Simulation summary

When the band of the antisymmetric deformation of CH3 bonded to N (3 modes per cell) at the reacting site after the step SiMe3(NMe2) → SiMe3* + NMe2* on clean Cu(100) surface (1.0 nm² surface cell) is calculated with DFT (PBEsol) (remark: such values missed their lab check in r2SCAN+rVV10; the product may have lower forms), the intensity-weighted average harmonic wavenumber is 1411 1/cm.
We ran rev-vdW-DF2 on the band of the antisymmetric C-H stretch of CH3 bonded to Si (the higher in wavenumber of 2 such; one mode per cell) at the reacting site after the step SiMe3(NMe2) → SiMe3* + NMe2* on pristine hexagonal La2O3(0001) (1.2 nm² surface cell) (remark: such values missed their lab check in r2SCAN+rVV10; the product may have lower forms) and found that its harmonic frequency ω is 3038 1/cm.
We ran rev-vdW-DF2 on the band of the antisymmetric N-C stretch of CH3 bonded to N (mixed with the rock of CH3 bonded to N; the higher in wavenumber of 2 such; 3 modes per cell) at the reacting site after the step Hf(NMe2)4 → Hf(NMe2)3* + NMe2* on clean Ir(111) surface (1.0 nm² surface cell) (remark: such values missed their lab check in r2SCAN+rVV10; the product may have lower forms) and found that its intensity-weighted average harmonic wavenumber is 1142 1/cm.
We ran DFT (r2SCAN) on the Ti_Mo–C_S complex in 2H-MoS2 (2H polytype, at the measured lattice, charge 0, Cs symmetry, local vibrational mode: the 3rd highest of 3) (remark: may lie within the host's longitudinal optical band) and found that its harmonic frequency ω is 498 1/cm, its ω_harm (¹²C → ¹³C at the defect's C) is 487 1/cm and its harmonic ω, ⁴⁸Ti→⁴⁶Ti at a Ti 2.06 Å from the defect C is 499 1/cm.
When the band of the rock of SiH3 bonded to Si (2 modes per cell) at the reacting site after the step Si2H6(g) → SiH3* + SiH3* (at the two atoms of one dimer (bare Si and bare C)) on Si (001) (2×1 phase, H-capped elsewhere) (2.4 nm² surface cell) is calculated with DFT (PBEsol) (remark: the product may have lower forms), the intensity-weighted average harmonic wavenumber is 482 1/cm.
When the band of the Si-O stretch of OH bonded to Si (mixed with the motion of the slab's own bonds; 2 modes per cell) at the reacting site before the step O-HfCl3* + NH3 → O-HfCl2(NH2)* + HCl (earlier: HfCl4 binds at O-H and loses Cl as HCl) on (101)-oriented alpha-cristobalite SiO2 with 4.9 Q3 Si-OH surface sites per nm² (1.6 nm² surface cell) is calculated with r2SCAN+rVV10 (remark: such values missed their lab check in r2SCAN+rVV10), the intensity-weighted average harmonic wavenumber is 983 1/cm and the harmonic frequency with H replaced by D is 958 1/cm.
We ran RPBE at r2SCAN's lattice on the V_As–Be_Al complex in B3 AlAs (charge -1, Cs symmetry, local vibrational mode: the 3rd highest of 3, in a phonon gap) (remark: its lab check passed, but had no case like this) and found that its vibrational wavenumber in the harmonic approximation using a cell with 64 sites and a single k point is 285 1/cm.
When the H_i–F_O complex in ZrSiO4 (I41/amd, no. 141) (charge 0, C1 symmetry, local vibrational mode: the 2nd highest of 4, a bend or wag of H across its bond to Si) is calculated with RPBE at r2SCAN's lattice, the harmonic frequency ω is 1339 1/cm.
We ran rev-vdW-DF2 on the band of the bend of OH bonded to two Al (the highest in wavenumber of 3 such; 2 modes per cell) at the reacting site after the step Ru(dmbd)(CO)3 → Ru(dmbd)(CO)2* + CO (dmbd = 2,3-dimethylbutadiene) on hydroxylated α-Al2O3(0001), with 15.3 bridging OH per nm² (1.4 nm² cell) (remark: such values missed their lab check in r2SCAN+rVV10; the product may have lower forms) and found that its intensity-weighted average harmonic wavenumber is 901 1/cm.
We ran DFT (r2SCAN) on Al on Y's site next to interstitial O in cubic Y2O3 (Ia-3) (charge -2, C1 symmetry, local vibrational mode: the 2nd highest of 5, mainly a stretch of O-Al) (remark: its lab check passed, but had no case like this) and found that its harmonic frequency ω is 715 1/cm and its harmonic wavenumber after ¹⁶O → ¹⁸O isotopic substitution of one oxygen atom 1.79 Å from the defect's aluminum is 691 1/cm.
When the Be_i defect in wurtzite GaN (charge +2, C3v symmetry, local vibrational mode: the 2nd highest of 3, in a phonon gap) is calculated with DFT (r2SCAN) (remark: its lab check passed, but had no case like this), the harmonic frequency ω is 483 1/cm.
We ran r2SCAN+rVV10 on the band of the antisymmetric deformation of CH3 bonded to Si (6 modes per cell) at the reacting site after the step O-H* + SiMe3(NMe2) → O-SiMe3* + HNMe2 on (0001) face of beta-Si3N4 carrying 6.0 OH sites and 6.0 NH sites per nm² (1.5 nm² surface cell) (remark: such values missed their lab check in r2SCAN+rVV10; the product may have lower forms) and found that its intensity-weighted average harmonic wavenumber is 1455 1/cm and its harmonic frequency with H replaced by D is 1050 1/cm.
We ran r2SCAN+rVV10 on the band of the antisymmetric N-C stretch of CH3 bonded to N (mixed with the rock of CH3 bonded to N; one mode per cell) at the reacting site before the step NMe2* + H* → HNMe2 (earlier: HNMe2 dissociates at a bond to H) on bare Mo(110) (1.1 nm² cell) (remark: such values missed their lab check in r2SCAN+rVV10) and found that its harmonic frequency ω is 1106 1/cm.
When the Te_As–Be_Ga complex in CuAu-I ordered In0.5Ga0.5As (P-4m2, no. 115) (In and Ga in alternate (001) planes (the real alloy is mostly random), charge 0, Cs symmetry, local vibrational mode: the highest of 3, mainly a stretch of As-Be) is calculated with PBEsol at r2SCAN's lattice, the vibrational wavenumber in the harmonic approximation using a cell with 64 sites and a single k point is 474 1/cm.
We ran HSE06 at r2SCAN's lattice on the V_Te–P_Te complex in cubic ZnTe (charge +1, Cs symmetry, local vibrational mode: the 3rd highest of 4, mainly a stretch of Zn-P) and found that its vibrational wavenumber in the harmonic approximation using a cell with 64 sites and a single k point is 320 1/cm.
When the band of the O-H stretch of weakly hydrogen-bonded OH bonded to two Zn (one mode per cell) at the reacting site after the step O-H* + O-MoO2Cl* → (O)2MoO2* + HCl (earlier: MoO2Cl2 binds at O-H and loses Cl as HCl) on a-InGaZnO4 (6.9 OH/nm²) (1.2 nm² surface cell) is calculated with rev-vdW-DF2 (remark: such values missed their lab check in r2SCAN+rVV10; one small patch, and a learned potential made the glass; the product may have lower forms), the harmonic frequency ω is 3628 1/cm.
When the S_O–Ag_Zn complex in wurtzite ZnO (P63mc, no. 186) (charge 0, nearly C3v symmetry, local vibrational mode: the 3rd highest of 3, in a phonon gap) is calculated with RPBE at r2SCAN's lattice (remark: its lab check passed, but had no case like this), the harmonic frequency ω is 353 1/cm.
We ran rev-vdW-DF2 on the band of the symmetric S-O stretch of O bonded to Hf and S (mixed with the skeletal bend at S bonded to C and three O; one mode per cell) at the reacting site after the step OH* + MeSO3H → O3SMe* + H2O on hydroxylated m-HfO2(-111) (2.3 terminal OH and 2.3 μ-OH per nm²) (1.3 nm² surface cell) (remark: such values missed their lab check in r2SCAN+rVV10; the product may have lower forms) and found that its harmonic frequency ω is 987 1/cm.
We ran DFT (r2SCAN) on the P_Si–F_O complex in HfSiO4 (I41/amd, no. 141) (charge -4, C1 symmetry, local vibrational mode: the 3rd highest of 3, mostly of atoms other than the defect's P and F, in a phonon gap) (remark: its lab check passed, but had no case like this; may lie within the host's longitudinal optical band) and found that its harmonic frequency ω is 701 1/cm.
We ran PBEsol at r2SCAN's lattice on the O_i–Si_Zr complex in monoclinic ZrO2 (P21/c, no. 14) (charge -2, at a 3-fold site of O, C1 symmetry, local vibrational mode: the 3rd highest of 3) (remark: its lab check passed, but had no case like this; may lie within the host's longitudinal optical band) and found that its vibrational wavenumber in the harmonic approximation using a cell with 72 sites and a single k point is 825 1/cm.
We ran rev-vdW-DF2 on the band of the C-O stretch of CO bonded to W (the lower in wavenumber of 2 such; 2 modes per cell) at the reacting site before the step W(CO)5* → W(CO)4* + CO* (earlier: W(CO)6 dissociates at its bond to CO) on clean Ru(0001) surface (1.0 nm² surface cell) (remark: such values missed their lab check in r2SCAN+rVV10) and found that its intensity-weighted average harmonic wavenumber is 1995 1/cm.
When N on O's site in cubic Sc2O3 (Ia-3) (charge +4, C1 symmetry, local vibrational mode: the highest of 2) is calculated with PBEsol at r2SCAN's lattice (remark: its lab check passed, but had no case like this), the harmonic frequency ω is 1083 1/cm.
When the band of the antisymmetric Al-F stretch of F bonded to two Al (one mode per cell) at the reacting site after the step MoF6 → MoF5* + F* on clean Al(111) surface (1.1 nm² surface cell) is calculated with rev-vdW-DF2 (remark: such values missed their lab check in r2SCAN+rVV10; the product may have lower forms), the harmonic frequency ω is 349 1/cm.
When the band of the in-plane vibration of H bonded to three Rh (the higher in wavenumber of 2 such; one mode per cell) at the reacting site before the step NMe2* + H* → HNMe2 (earlier: HNMe2 dissociates at a bond to H) on bare Rh(111) (1.0 nm² cell) is calculated with DFT (PBEsol) (remark: such values missed their lab check in r2SCAN+rVV10), the harmonic frequency ω is 871 1/cm.